YAg3S2Cl2 in R-3m was studied in DFT (r2SCAN), where its mass density equals 5.34 g cm⁻³, its energy relative to competing phases equals 105 meV/atom and its cohesive energy equals 3.75 eV per atom.